Calculated properties

Task: estimate the RPA@r2SCAN result for W3PN2 in R32 (remark: doubtful: it includes the strain energy of another functional's geometry).
Answer: energy of mixing from WN and WP in the P-6m2 structure 265.6 meV/atom